Simulation summary

r2SCAN run on monoclinic intermetallic Ir8Ni3 (C2/m), uniaxial [001] strain of +1.5% finished: electronic DOS in a window of about ±0.4 eV centered on the Fermi energy = 1.163 states/eV per atom, E_strained − E_unstrained = 3.043 meV atom⁻¹, uniaxial tensile stress (negative in compression) = 4.889 GPa